Relaxed structures from a DFT study of these cases:
- an O vacancy with added F near the interface of amorphous Al2O3 on SnO(001)
- an O vacancy near the interface of amorphous Al2O3 on SnO(001)

They can include metastable forms and reference structures, such as a clean host or a free molecule. Learned potentials proposed many of the starting structures, and made any amorphous part.

A periodic cell (Al50O122Sn48, charge +1, net moment 1 μB), relaxed in r2SCAN+rVV10:
220
Lattice="10.7281 0 0 0 10.7281 0 0 0 28.4067" pbc="T T T"
Sn 4.522 4.643 1.65
Sn 9.945 4.714 1.617
Sn 7.12 7.414 1.626
Sn 9.683 10.104 1.636
Sn 1.749 2.005 1.69
Sn 7.081 2.002 1.652
Sn 1.806 7.413 1.825
Sn 4.282 10.015 1.872
O 8.549 3.382 2.707
O 8.578 6.07 2.71
O 5.65 0.636 2.816
O 0.298 0.701 2.803
O 3.209 6.015 2.802
O 5.892 6.003 2.795
O 0.322 8.76 2.788
O 8.321 0.72 2.896
O 3.184 3.329 2.855
O 5.863 3.317 2.912
O 0.491 3.383 2.907
O 0.546 6.075 2.885
O 5.69 8.678 2.852
O 8.377 8.755 2.867
O 2.958 0.656 2.976
O 3.005 8.677 3.112
Sn 7.246 4.702 3.914
Sn 9.779 7.393 3.948
Sn 4.438 2.012 4.03
Sn 9.768 2.049 3.961
Sn 1.853 4.671 4.004
Sn 4.498 7.285 4.036
Sn 7.047 10.069 4
Sn 1.582 10.084 4.06
Sn 1.775 1.895 6.482
Sn 7.131 1.977 6.467
Sn 4.551 4.603 6.473
Sn 9.915 4.593 6.462
Sn 1.762 7.245 6.471
Sn 7.126 7.346 6.473
Sn 4.37 9.976 6.486
Sn 9.716 9.957 6.472
O 8.546 5.975 7.508
O 0.352 0.531 7.602
O 5.718 0.627 7.555
O 8.396 0.621 7.627
O 3.202 3.229 7.571
O 8.573 3.291 7.619
O 3.189 5.913 7.586
O 0.341 8.583 7.596
O 3.029 0.544 7.688
O 0.511 3.205 7.699
O 5.888 3.313 7.723
O 0.518 5.889 7.68
O 5.866 5.999 7.661
O 3.028 8.584 7.669
O 5.698 8.677 7.663
O 8.384 8.663 7.709
Sn 1.676 9.916 8.747
Sn 4.466 1.925 8.783
Sn 9.812 1.895 8.76
Sn 1.875 4.555 8.769
Sn 7.249 4.663 8.758
Sn 4.438 7.274 8.762
Sn 9.802 7.255 8.762
Sn 7.049 10.03 8.779
Sn 1.768 1.64 11.191
Sn 1.703 7.034 11.222
Sn 4.284 9.816 11.249
Sn 9.63 9.779 11.247
Sn 9.851 4.434 11.285
Sn 7.132 7.199 11.305
Sn 4.621 4.654 11.397
Sn 7.259 1.935 11.531
O 8.613 5.927 12.115
O 0.366 0.341 12.235
O 3.079 5.77 12.34
O 2.966 8.469 12.312
O 3.071 0.439 12.449
O 8.393 0.371 12.419
O 0.272 8.368 12.358
O 8.808 3.032 12.48
O 0.484 5.661 12.53
O 5.719 6.151 12.452
O 0.837 2.946 12.56
O 8.328 8.475 12.646
O 5.608 8.977 12.639
O 3.706 3.225 12.701
O 5.966 1.118 12.987
Sn 9.735 7.058 13.36
Sn 1.634 9.764 13.526
Sn 10.004 1.761 13.63
Sn 2.014 4.373 13.551
Sn 4.433 7.328 13.647
Sn 7.069 10.036 13.77
Sn 4.236 1.626 13.976
O 10.477 4.54 15.618
Al 10.395 6.528 15.847
Sn 4.629 4.191 15.971
O 1.505 6.259 16.034
Al 1.38 4.517 16.445
O 3.105 8.813 16.441
O 0.119 8.198 16.65
O 8.962 6.053 16.931
Al 1.892 7.72 16.92
O 2.763 3.581 17.046
Al 9.591 4.4 17.129
O 8.97 0.094 17.317
O 0.605 1.901 17.286
O 8.634 3.017 17.597
Al 9.917 9.313 17.624
Al 3.9 9.828 17.564
O 5.736 4.018 17.773
O 3.417 0.754 17.864
Al 9.755 1.584 17.875
Al 2.243 2.062 17.852
O 0.374 4.712 18.034
O 8.353 8.574 17.954
O 5.691 9.44 17.968
Al 7.388 10.237 18.166
Al 7.024 2.976 18.448
Al 8.417 6.884 18.384
O 4.445 6.649 18.519
O 1.791 7.124 18.636
O 6.728 1.257 18.695
O 6.81 6.677 18.914
Al 5.566 7.949 18.974
Al 5.775 5.229 19.14
O 3.128 9.352 19.106
O 0.035 9.462 19.193
Al 0.554 5.931 19.352
O 9.66 1.296 19.589
O 9.505 6.186 19.577
O 2.259 1.986 19.682
Al 3.265 6.186 19.721
O 7.101 4.13 19.8
Al 3.053 0.292 19.851
Al 1.64 8.594 19.924
O 7.728 10.154 19.957
O 1.94 5.022 20.174
Al 9.584 10.095 20.448
Al 6.465 0.787 20.48
O 4.598 5.176 20.492
O 4.604 0.613 20.656
O 5.716 8.417 20.706
Al 2.134 3.339 20.842
O 0.588 7.294 20.76
O 3.031 7.4 21.03
Al 10.023 2.053 21.09
O 1.924 10.03 21.079
O 8.971 8.481 21.284
O 6.285 2.329 21.398
Al 9.438 6.693 21.357
Al 7.263 9.023 21.543
O 0.612 3.081 21.615
Al 7.277 3.916 21.603
O 10.083 0.422 21.831
O 3.601 3.189 21.818
O 8.882 3.19 21.812
O 7.873 5.827 21.883
Al 4.493 7.949 21.932
Al 4.668 1.82 21.98
Al 1.492 6.466 22.098
O 6.889 10.701 22.104
Al 4.358 4.86 22.287
O 10.595 5.615 22.347
Al 2.12 9.518 22.75
O 5.004 6.518 22.762
Al 10.133 3.931 22.947
O 2.634 5.311 22.897
O 6.046 4.344 23.019
O 3.88 9.249 22.964
O 6.936 8.254 23.099
Al 6.754 6.364 23.16
O 1.503 7.885 23.229
Al 7.403 0.62 23.631
Al 10.516 0.591 23.561
O 4.42 1.101 23.56
O 1.39 10.653 23.838
O 10.492 2.316 23.926
O 7.305 2.287 24.114
O 8.964 10.681 24.126
O 9.119 4.426 24.341
Al 4.682 9.991 24.378
O 4.017 3.704 24.627
Al 2.66 4.846 24.64
Al 5.882 3.369 24.691
O 6.428 10.412 24.83
O 7.169 6.643 24.859
Al 1.451 7.473 24.944
Al 6.949 8.455 24.916
Al 3.749 1.845 25.099
O 1.07 4.317 25.175
O 5.148 8.413 25.249
Al 8.402 2.992 25.432
O 2.892 6.458 25.408
O 10.673 6.742 25.456
Al 0.497 2.561 25.575
O 3.617 10.639 25.643
O 2.11 1.864 25.697
Al 10.087 5.048 25.707
Al 1.703 0.025 25.827
O 1.438 8.938 25.812
O 5.307 2.058 25.892
O 7.002 4.035 25.909
Al 9.109 10.608 25.922
O 10.705 0.61 25.953
O 8.476 8.875 26.032
Al 4.326 7.223 26.302
Al 6.334 0.764 26.44
O 8.039 1.207 26.408
O 9.866 3.34 26.449
Al 7.075 5.719 26.363
Al 9.597 7.566 26.678
O 8.783 5.985 26.868
O 5.545 6.224 26.984
O 3.433 8.261 27.43
Al 3.896 10.016 27.426
Al 1.61 8.701 27.609
O 5.549 10.509 27.586
O 2.133 10.426 27.691
O 10.683 8.173 27.881

A periodic cell (Al50O122Sn48, charge -1, net moment 1 μB), relaxed in r2SCAN+rVV10:
220
Lattice="10.7281 0 0 0 10.7281 0 0 0 28.4067" pbc="T T T"
Sn 7.057 2.022 1.714
Sn 4.494 4.673 1.717
Sn 9.907 4.787 1.692
Sn 7.107 7.421 1.694
Sn 9.662 10.173 1.701
Sn 1.721 2.087 1.752
Sn 1.78 7.495 1.876
Sn 4.261 10.048 1.902
O 8.513 3.42 2.744
O 3.183 6.081 2.83
O 8.554 6.108 2.829
O 0.308 8.854 2.836
O 5.628 0.64 2.868
O 0.272 0.798 2.855
O 3.151 3.388 2.933
O 5.871 6.002 2.857
O 0.518 6.171 2.935
O 5.668 8.679 2.867
O 8.36 8.793 2.9
O 2.937 0.712 2.99
O 8.301 0.754 2.971
O 5.828 3.319 2.958
O 0.46 3.479 2.956
O 2.989 8.741 3.159
Sn 9.738 2.121 4.033
Sn 7.208 4.713 3.999
Sn 9.764 7.471 4.03
Sn 4.407 2.038 4.098
Sn 1.822 4.755 4.075
Sn 4.472 7.328 4.093
Sn 7.018 10.086 4.063
Sn 1.567 10.165 4.121
Sn 7.15 1.932 6.519
Sn 1.78 1.965 6.532
Sn 4.574 4.589 6.526
Sn 9.944 4.662 6.517
Sn 1.797 7.327 6.527
Sn 7.16 7.313 6.531
Sn 4.367 9.947 6.53
Sn 9.72 10.027 6.534
O 0.347 0.649 7.639
O 5.72 0.554 7.605
O 8.589 3.299 7.599
O 3.221 5.949 7.607
O 8.588 5.99 7.643
O 5.719 8.603 7.646
O 0.353 8.689 7.616
O 3.03 0.58 7.703
O 5.904 3.241 7.738
O 0.536 3.332 7.719
O 3.219 3.263 7.658
O 5.909 5.924 7.699
O 0.549 6.009 7.73
O 8.403 8.674 7.737
O 8.393 0.626 7.759
O 3.047 8.623 7.774
Sn 4.472 1.892 8.824
Sn 9.814 1.971 8.836
Sn 1.895 4.637 8.825
Sn 7.271 4.61 8.812
Sn 4.478 7.262 8.825
Sn 9.839 7.338 8.828
Sn 1.677 9.997 8.827
Sn 7.04 9.998 8.854
Sn 4.643 4.518 11.131
Sn 1.934 1.776 11.236
Sn 10.057 4.473 11.213
Sn 1.881 7.231 11.246
Sn 7.16 7.125 11.259
Sn 4.415 9.809 11.342
Sn 9.75 9.958 11.257
Sn 7.175 1.872 11.374
O 0.422 0.522 12.3
O 3.281 5.841 12.258
O 8.648 5.828 12.319
O 5.78 0.36 12.437
O 0.759 3.179 12.406
O 3.503 3.155 12.356
O 8.812 3.154 12.372
O 5.952 5.684 12.437
O 0.622 5.877 12.443
O 5.758 8.416 12.444
O 0.354 8.559 12.356
O 8.435 8.486 12.506
O 3.108 0.492 12.562
O 8.46 0.463 12.595
O 3.057 8.507 12.601
Sn 9.873 7.16 13.326
Sn 2.08 4.462 13.481
Sn 4.636 1.81 13.633
Sn 9.986 1.83 13.604
Sn 7.266 4.311 13.553
Sn 4.508 7.088 13.631
Sn 7.112 9.819 13.637
Sn 1.712 9.911 13.632
O 10.507 4.565 15.589
Al 10.413 6.533 15.835
O 1.521 6.268 16.034
O 3.105 8.804 16.404
Al 1.393 4.539 16.487
O 0.116 8.206 16.642
O 8.96 6.063 16.892
Al 1.891 7.726 16.921
O 2.607 3.492 17.018
Al 9.551 4.388 17.061
O 8.896 0.059 17.293
O 0.578 1.61 17.307
O 8.648 2.98 17.556
Al 9.883 9.303 17.61
Al 3.882 9.797 17.563
O 5.817 4.048 17.656
Al 2.201 2.012 17.794
O 3.408 0.714 17.881
Al 9.707 1.532 17.864
O 8.325 8.547 17.947
O 0.3 4.707 18.025
O 5.665 9.415 17.962
Al 7.345 10.222 18.158
Al 6.976 2.987 18.353
Al 8.373 6.851 18.353
O 4.383 6.693 18.475
O 1.739 7.113 18.629
O 6.716 1.245 18.68
O 6.774 6.645 18.902
Al 5.749 5.152 19.003
Al 5.548 7.912 18.957
O 3.069 9.325 19.087
O 10.716 9.443 19.189
Al 0.506 5.916 19.334
O 9.588 1.254 19.588
O 9.467 6.194 19.568
O 2.211 1.951 19.663
Al 3.241 6.169 19.672
Al 3.024 0.285 19.8
O 7.097 4.087 19.787
Al 1.586 8.585 19.907
O 7.684 10.124 19.948
O 1.899 5.02 20.168
Al 6.434 0.791 20.448
O 4.576 5.155 20.418
Al 9.543 10.094 20.43
O 4.569 0.591 20.639
O 5.685 8.406 20.688
Al 2.1 3.316 20.788
O 0.549 7.287 20.759
O 2.997 7.364 21.017
Al 9.986 2.04 21.062
O 1.891 10.007 21.069
Al 9.419 6.694 21.341
O 8.944 8.482 21.291
O 6.245 2.308 21.408
Al 7.23 9.015 21.517
O 0.577 3.07 21.582
Al 7.249 3.897 21.557
O 10.062 0.414 21.818
O 3.563 3.177 21.788
O 8.85 3.162 21.817
O 7.865 5.817 21.879
Al 4.458 7.934 21.896
Al 4.624 1.801 21.954
Al 1.482 6.443 22.064
O 6.862 10.692 22.087
Al 4.34 4.852 22.21
O 10.579 5.599 22.337
O 4.984 6.503 22.718
Al 2.092 9.495 22.73
Al 10.108 3.918 22.918
O 2.626 5.298 22.884
O 6.015 4.333 22.996
O 3.853 9.226 22.95
Al 6.728 6.351 23.13
O 6.907 8.246 23.081
O 1.486 7.86 23.218
Al 10.5 0.583 23.535
O 4.383 1.085 23.545
Al 7.383 0.612 23.605
O 1.363 10.626 23.832
O 10.492 2.305 23.913
O 7.287 2.273 24.108
O 8.947 10.683 24.114
O 9.108 4.407 24.33
Al 4.658 9.979 24.355
O 3.993 3.679 24.633
Al 2.651 4.833 24.618
Al 5.859 3.357 24.663
O 7.141 6.628 24.835
O 6.408 10.401 24.809
Al 1.438 7.457 24.931
Al 6.925 8.441 24.889
Al 3.73 1.831 25.088
O 1.064 4.306 25.18
O 5.127 8.403 25.236
Al 8.382 2.984 25.417
O 2.88 6.444 25.398
O 10.659 6.729 25.446
Al 0.483 2.548 25.564
O 3.599 10.621 25.633
O 2.091 1.843 25.689
Al 10.077 5.034 25.691
Al 1.683 0.005 25.816
O 1.427 8.918 25.812
O 5.293 2.039 25.875
O 6.977 4.026 25.888
Al 9.091 10.597 25.906
O 10.687 0.593 25.956
O 8.458 8.862 26.009
Al 7.054 5.709 26.34
Al 4.308 7.216 26.293
Al 6.315 0.743 26.419
O 8.019 1.19 26.402
O 9.848 3.325 26.437
Al 9.579 7.554 26.662
O 8.762 5.974 26.844
O 5.531 6.218 26.97
O 3.418 8.248 27.431
Al 3.878 10.005 27.42
Al 1.588 8.692 27.617
O 5.532 10.492 27.57
O 2.118 10.417 27.682
O 10.657 8.167 27.867

A periodic cell (Al50O122Sn48, charge +2), relaxed in r2SCAN+rVV10:
220
Lattice="10.7281 0 0 0 10.7281 0 0 0 28.4067" pbc="T T T"
Sn 9.959 4.794 1.639
Sn 7.155 7.471 1.641
Sn 1.776 2.132 1.718
Sn 7.106 2.06 1.661
Sn 4.523 4.768 1.672
Sn 9.731 10.174 1.663
Sn 1.831 7.55 1.881
Sn 4.306 10.131 1.881
O 8.558 3.428 2.722
O 0.338 0.81 2.815
O 5.91 6.088 2.838
O 8.595 6.112 2.768
O 5.728 8.765 2.829
O 5.682 0.719 2.86
O 8.361 0.764 2.911
O 5.873 3.399 2.887
O 0.502 3.491 2.945
O 3.191 3.479 2.902
O 0.56 6.185 2.892
O 3.227 6.168 2.854
O 8.419 8.795 2.882
O 0.36 8.873 2.871
O 2.998 0.806 3.003
O 3.043 8.825 3.159
Sn 7.254 4.757 3.927
Sn 4.466 2.134 4.046
Sn 9.789 2.127 3.974
Sn 1.858 4.8 4.035
Sn 9.805 7.466 3.983
Sn 7.08 10.125 4.007
Sn 4.543 7.413 4.057
Sn 1.625 10.225 4.095
Sn 7.16 2.019 6.487
Sn 1.802 2.074 6.505
Sn 9.909 4.684 6.48
Sn 4.547 4.773 6.495
Sn 7.202 7.397 6.503
Sn 1.832 7.453 6.508
Sn 9.805 10.038 6.521
Sn 4.441 10.149 6.509
O 0.409 0.688 7.614
O 8.563 3.313 7.639
O 3.186 3.462 7.644
O 0.538 6.046 7.633
O 8.587 6.009 7.633
O 5.82 8.786 7.613
O 8.453 0.639 7.693
O 5.783 0.718 7.687
O 3.097 0.783 7.711
O 0.502 3.362 7.741
O 5.872 3.402 7.652
O 3.208 6.137 7.668
O 5.899 6.094 7.702
O 0.436 8.727 7.699
O 3.136 8.818 7.711
O 8.483 8.684 7.777
Sn 9.843 1.984 8.781
Sn 4.494 2.103 8.81
Sn 7.236 4.692 8.781
Sn 1.859 4.754 8.766
Sn 9.879 7.34 8.797
Sn 4.528 7.463 8.783
Sn 1.774 10.128 8.82
Sn 7.121 10.071 8.8
Sn 1.772 7.286 11.143
Sn 4.434 4.969 11.165
Sn 7.293 1.663 11.346
Sn 9.963 4.371 11.279
Sn 7.183 7.195 11.342
Sn 10.049 9.978 11.368
Sn 4.553 10.002 11.586
Sn 2.26 1.79 11.98
O 3.344 3.656 12.345
O 0.619 5.83 12.293
O 6.061 5.527 12.374
O 3.271 6.41 12.42
O 0.549 8.463 12.398
O 5.987 0.475 12.548
O 8.624 0.501 12.514
O 0.585 3.143 12.549
O 8.458 3.188 12.524
O 8.683 5.881 12.473
O 5.85 8.47 12.532
O 8.589 8.546 12.558
O 0.543 0.434 12.671
O 3.383 9.312 13.223
Sn 9.986 7.216 13.373
Sn 1.985 4.678 13.501
Sn 9.946 1.853 13.749
Sn 7.412 4.649 13.701
Sn 7.259 9.907 13.698
Sn 4.402 7.556 13.907
O 2.635 1.38 14.08
Sn 1.717 10.161 14.271
Sn 4.043 2.227 15.417
O 10.45 4.504 15.575
Al 10.389 6.496 15.885
O 1.495 6.203 16.098
Al 1.341 4.459 16.414
O 3.114 8.688 16.398
O 2.531 3.225 16.709
O 0.084 8.142 16.692
O 8.95 5.986 16.916
O 3.458 0.776 17.017
Al 1.865 7.672 16.965
Al 9.536 4.311 17.086
O 0.481 1.49 17.312
O 8.828 10.703 17.297
Al 3.848 9.825 17.466
O 8.59 2.922 17.559
Al 9.827 9.234 17.645
Al 2.12 1.786 17.697
O 5.661 3.886 17.731
Al 9.608 1.449 17.883
O 0.343 4.591 17.997
O 8.269 8.464 17.965
O 5.591 9.38 17.961
Al 7.289 10.149 18.169
Al 6.925 2.896 18.386
Al 8.347 6.77 18.377
O 4.304 6.706 18.457
O 6.654 1.159 18.688
O 1.697 7.116 18.662
O 6.724 6.543 18.851
Al 5.535 7.846 18.934
O 2.843 9.62 18.933
Al 5.729 5.053 19.044
O 10.652 9.378 19.229
Al 0.51 5.831 19.336
O 2.345 1.801 19.512
O 9.502 1.18 19.599
O 9.464 6.091 19.56
Al 3.24 6.152 19.702
O 7.091 4.024 19.781
Al 1.502 8.539 19.914
O 7.637 10.042 19.952
Al 2.923 0.178 20.134
O 1.939 4.931 20.071
O 4.57 5.137 20.429
Al 6.426 0.704 20.477
Al 9.477 10.015 20.465
O 4.544 0.507 20.707
Al 2.13 3.227 20.681
O 5.659 8.335 20.672
O 0.528 7.192 20.785
O 2.985 7.383 20.989
Al 9.957 1.961 21.062
O 1.851 9.886 21.161
Al 9.392 6.6 21.348
O 8.903 8.387 21.289
O 6.255 2.239 21.39
O 0.607 2.946 21.432
Al 7.195 8.931 21.535
Al 7.248 3.837 21.57
O 3.562 3.102 21.717
O 10.051 0.335 21.821
O 8.852 3.103 21.823
O 7.834 5.741 21.879
Al 4.455 7.87 21.918
Al 4.652 1.766 21.995
Al 1.427 6.369 22.124
O 6.857 10.619 22.101
Al 4.317 4.784 22.222
O 10.554 5.493 22.335
O 4.954 6.429 22.731
Al 2.072 9.374 22.832
O 2.603 5.225 22.867
Al 10.078 3.841 22.955
O 5.991 4.252 22.984
O 3.839 9.157 22.975
Al 6.7 6.275 23.147
O 6.855 8.17 23.088
O 1.454 7.758 23.273
Al 10.492 0.522 23.549
Al 7.365 0.55 23.625
O 4.378 1.031 23.557
O 10.542 2.257 23.863
O 1.351 10.559 23.855
O 7.264 2.213 24.119
O 8.932 10.631 24.117
O 9.075 4.331 24.351
Al 4.65 9.909 24.382
O 3.975 3.615 24.607
Al 2.632 4.768 24.622
Al 5.837 3.292 24.679
O 7.122 6.557 24.846
O 6.394 10.335 24.823
Al 6.906 8.37 24.91
Al 1.416 7.373 24.998
Al 3.711 1.768 25.101
O 1.038 4.254 25.168
O 5.11 8.337 25.257
O 2.869 6.37 25.42
Al 8.341 2.913 25.462
O 10.629 6.659 25.481
Al 0.472 2.495 25.554
O 3.58 10.563 25.64
O 2.076 1.79 25.702
Al 10.045 4.967 25.713
O 1.406 8.86 25.833
Al 1.662 10.682 25.837
O 10.664 0.549 25.934
O 5.269 1.981 25.89
O 6.944 3.965 25.909
Al 9.072 10.537 25.911
O 8.442 8.801 26.02
Al 4.293 7.156 26.323
Al 6.295 0.685 26.432
O 8 1.134 26.41
O 9.834 3.252 26.44
Al 7.032 5.648 26.362
Al 9.553 7.49 26.695
O 8.735 5.907 26.872
O 5.521 6.17 27.006
O 3.401 8.2 27.45
Al 3.858 9.955 27.422
Al 1.569 8.647 27.643
O 5.518 10.428 27.581
O 2.098 10.373 27.694
O 10.641 8.104 27.896

A periodic cell (Al50O122Sn48, charge -2), relaxed in r2SCAN+rVV10:
220
Lattice="10.7281 0 0 0 10.7281 0 0 0 28.4067" pbc="T T T"
Sn 4.37 4.574 1.646
Sn 9.783 4.702 1.627
Sn 7.074 7.312 1.63
Sn 9.644 10.105 1.633
Sn 6.96 1.911 1.655
Sn 1.622 2.023 1.681
Sn 1.752 7.424 1.822
Sn 4.257 9.949 1.873
O 8.368 3.321 2.672
O 5.786 5.881 2.742
O 0.225 0.739 2.822
O 3.102 5.994 2.79
O 8.465 6.005 2.812
O 0.436 6.111 2.816
O 5.68 8.562 2.808
O 8.376 8.694 2.794
O 0.321 8.803 2.772
O 5.593 0.522 2.869
O 2.891 0.633 2.865
O 8.254 0.653 2.88
O 5.676 3.203 2.858
O 3.005 3.311 2.881
O 0.314 3.419 2.88
O 3.002 8.657 3.1
Sn 7.085 4.602 3.93
Sn 4.301 1.949 4.038
Sn 9.642 2.04 3.972
Sn 1.698 4.679 4.013
Sn 4.439 7.22 4.035
Sn 9.729 7.388 3.962
Sn 7.019 9.971 4.01
Sn 1.547 10.101 4.057
Sn 7.036 1.766 6.394
Sn 1.664 1.879 6.417
Sn 4.415 4.468 6.414
Sn 9.783 4.554 6.397
Sn 7.152 7.137 6.417
Sn 1.787 7.239 6.42
Sn 4.403 9.818 6.412
Sn 9.759 9.911 6.425
O 8.403 3.144 7.443
O 3.006 0.482 7.455
O 3.119 5.847 7.536
O 5.811 5.757 7.523
O 0.444 5.921 7.529
O 5.802 8.443 7.534
O 0.43 8.606 7.533
O 5.703 0.384 7.578
O 8.368 0.474 7.569
O 0.32 0.564 7.588
O 5.7 3.061 7.556
O 0.33 3.241 7.588
O 3.022 3.169 7.574
O 8.491 5.835 7.607
O 3.132 8.522 7.632
O 8.478 8.522 7.566
Sn 4.348 1.764 8.706
Sn 9.705 1.86 8.711
Sn 7.106 4.422 8.699
Sn 1.724 4.548 8.71
Sn 4.476 7.133 8.728
Sn 9.828 7.213 8.729
Sn 7.087 9.812 8.717
Sn 1.735 9.909 8.714
Sn 4.387 4.379 10.993
Sn 1.849 1.739 11.08
Sn 1.976 7.099 11.051
Sn 4.47 9.812 11.115
Sn 9.928 9.781 11.087
Sn 7.204 1.397 11.18
Sn 9.881 4.33 11.221
Sn 7.18 6.723 11.204
O 3.04 0.284 12.016
O 3.114 3.113 12.108
O 6.045 5.011 12.148
O 3.227 5.738 12.124
O 0.555 5.804 12.228
O 8.678 8.287 12.195
O 5.965 0.01 12.316
O 8.584 0.247 12.309
O 0.46 0.449 12.288
O 3.241 8.387 12.262
O 0.577 8.485 12.254
O 8.346 2.912 12.372
O 0.389 3.108 12.427
O 6.062 7.904 12.498
O 8.614 5.643 12.599
Sn 10.019 7.117 13.247
Sn 2.007 4.364 13.359
Sn 1.895 9.88 13.358
Sn 9.856 1.657 13.518
Sn 7.246 9.484 13.463
Sn 7.294 4.292 13.624
Sn 4.447 7.297 13.713
Sn 4.46 10.079 14.898
O 10.504 4.625 15.63
Al 10.435 6.595 15.829
O 1.54 6.323 16.062
Al 1.4 4.595 16.502
O 3.158 8.847 16.532
O 0.141 8.271 16.674
O 8.969 6.144 16.908
Al 1.902 7.769 16.965
O 2.618 3.606 17.132
Al 9.559 4.467 17.105
O 8.915 0.135 17.354
O 0.577 1.738 17.361
O 8.651 3.065 17.618
Al 9.902 9.373 17.639
Al 3.953 9.971 17.622
O 5.824 4.123 17.709
Al 9.71 1.617 17.915
Al 2.184 2.133 17.902
O 8.348 8.621 17.99
O 3.365 0.831 18.053
O 0.303 4.788 18.067
O 5.7 9.489 18.101
Al 7.364 10.292 18.214
Al 6.978 3.06 18.404
Al 8.38 6.924 18.376
O 4.404 6.734 18.539
O 6.731 1.319 18.748
O 1.762 7.169 18.673
O 6.788 6.718 18.954
Al 5.546 7.976 19.03
Al 5.75 5.229 19.05
O 3.102 9.398 19.141
O 0.009 9.511 19.223
Al 0.508 5.99 19.37
O 9.614 1.327 19.64
O 9.467 6.266 19.602
Al 3.243 6.221 19.721
O 2.159 2.04 19.777
O 7.093 4.155 19.843
Al 3.007 0.363 19.868
Al 1.612 8.655 19.938
O 7.709 10.197 20.009
O 1.885 5.097 20.249
Al 6.434 0.854 20.502
O 4.575 5.208 20.477
Al 9.561 10.16 20.467
O 4.565 0.658 20.706
O 0.556 7.356 20.79
O 5.699 8.454 20.763
Al 2.095 3.4 20.89
Al 10.003 2.106 21.118
O 3.006 7.422 21.065
O 1.886 10.067 21.12
O 8.961 8.546 21.34
Al 9.422 6.76 21.377
O 6.25 2.368 21.469
Al 7.252 3.957 21.605
Al 7.246 9.076 21.566
O 0.578 3.141 21.692
O 10.068 0.477 21.869
O 3.572 3.24 21.865
O 8.854 3.225 21.863
O 7.87 5.878 21.925
Al 4.63 1.861 22.015
Al 4.46 7.99 21.951
O 6.856 0.018 22.141
Al 1.487 6.496 22.086
Al 4.351 4.914 22.265
O 10.576 5.668 22.379
O 4.989 6.563 22.781
Al 2.089 9.549 22.775
O 2.626 5.351 22.926
Al 10.107 3.984 22.968
O 3.85 9.283 23.001
O 6.022 4.394 23.054
O 6.933 8.301 23.133
Al 6.739 6.411 23.178
O 1.486 7.912 23.25
Al 10.497 0.632 23.585
O 4.388 1.139 23.603
Al 7.388 0.659 23.655
O 1.363 10.681 23.88
O 10.456 2.348 23.986
O 7.287 2.32 24.153
O 8.949 10.72 24.164
O 9.106 4.465 24.376
Al 4.661 10.033 24.403
Al 5.863 3.406 24.714
O 3.994 3.726 24.689
Al 2.647 4.873 24.655
O 7.149 6.681 24.884
Al 6.931 8.495 24.935
O 6.412 10.451 24.857
Al 1.436 7.5 24.956
Al 3.733 1.878 25.147
O 1.062 4.345 25.216
O 5.132 8.447 25.268
O 2.874 6.486 25.425
Al 8.394 3.027 25.451
O 10.659 6.771 25.475
Al 0.481 2.588 25.619
O 2.091 1.888 25.742
Al 10.078 5.079 25.737
O 3.601 10.668 25.682
O 1.425 8.958 25.84
Al 1.688 0.045 25.866
O 5.297 2.089 25.932
O 6.989 4.066 25.934
O 10.692 0.635 26.013
Al 9.097 10.641 25.958
O 8.459 8.908 26.055
Al 4.31 7.248 26.308
O 8.028 1.24 26.44
Al 7.058 5.751 26.381
Al 6.325 0.794 26.468
O 9.849 3.376 26.485
Al 9.577 7.596 26.69
O 8.768 6.016 26.878
O 5.519 6.238 26.988
O 3.42 8.274 27.439
Al 3.888 10.026 27.468
Al 1.598 8.708 27.642
O 5.548 10.508 27.59
O 2.12 10.436 27.723
O 10.66 8.197 27.891
